{"formula": "bare WC(0001), ending in W", "case": "ordered monolayer of the amine C12H27N (R-NH2 → RNH2*, R = dodecyl), 4.55 molecules per nm², 1 per cell", "xc": "r2SCAN+rVV10 on rev-vdW-DF2 geometries", "remark": "not checked against measurements", "reaction energy per molecule relative to the uncoated surface and gas-phase molecules (negative = favorable) [eV]": -2.13, "WF of the uncoated surface [eV]": 5.15}
{"formula": "monoclinic ZrO2", "case": "substitutional Nb on the Zr site paired with an O vacancy, charge -2, spin 1/2, on the O site with 4 Zr at a mean 2.21 Å, about C1 symmetry, nucleus: Nb with 6 O at 2.07 to 2.36 Å, part of the defect and with the most spin", "xc": "DD-PBE0 on HSE06 geometries", "Voronoi spin population of the atom [electrons]": 0.848}
{"formula": "fourth transition state in the aqueous cleavage of the Si-Si bond of SiH(NH2)2-SiH3 (a cluster model of silicon-rich nitride) by HF", "case": "3 further explicit waters, etchant at 1 mol/L, associative path; at this point: Si-Si breaks", "xc": "B3LYP-D4/C-PCM", "internuclear distance of the scissile Si–Si bond to the leaving group [angstrom]": 3.241, "imaginary frequency (absolute value) [cm^-1]": 147}
{"formula": "ZnTe", "case": "H interstitial defect, charge -1, no free-carrier scattering, 1e20 defects/cm³", "xc": "HSE06 (partly with r2SCAN force constants) + T-matrix and Boltzmann transport", "remark": "the same calculation in r2SCAN missed its lab check on dopants that give free carriers; the defect's scattering is probably a little low; rough, as an atom is too loosely held to be harmonic", "κ_L at 200 K [W/m-K]": 8.79, "κ_L at 400 K [W/m-K]": 5.56, "κ_L at 600 K [W/m-K]": 4.03}